DFT results

Q: What does DFT (PBEsol) give for TiHfPb₂O₆ [R3m, No. 160]?
A: The harmonic mean of the directional hole effective masses is 0.611 m_e and the total energy with respect to the Pmm2 structure is -0.04 meV atom⁻¹.

Q: What does rev-vdW-DF2 give for Sn₂Si₄C₅Ge [Cm, No. 8] (+6.75% [010]/[100] shear strain)?
A: The average DOS within approximately ±0.4 eV of the Fermi level is 0.106 states/eV per atom, the total energy per atom referenced to zero strain is 17.14 meV atom⁻¹ and the σ_shear is 5.818 GPa.

Q: What does r2SCAN meta-GGA give for Al₂GaInO₆ [R3, No. 146] (+1.6% (0001) biaxial strain)?
A: The effective mass of electrons is 0.29 m_e.

Q: What does r2SCAN meta-GGA give for Ge₃N₄ [P6₃/m, No. 176] (at 20 GPa)?
A: The calculated band gap is 3.66 eV.

Q: What does DFT (PBEsol) give for Ba2LaSbO6 [C2/m] (at 3 GPa)?
A: The atomic volume is 15.7 Å3/atom.

Q: What does SevenNet-0 (machine-learned potential) give for NbHfSr₂O₆ [P4/mmm, No. 123]?
A: The atomic volume is 14.0 Å3/atom.

Q: What does LDA (VWN) give for GaSc₃N₄ [Pmmm, No. 47]?
A: The calculated band gap is 0.37 eV.

Task: estimate the HSE06@PBE result for Al₂LuLaO₆ [Pmma, No. 51] (Pmma-ordered, unlike-pair fraction 67%).
Answer: calculated band gap 6.05 eV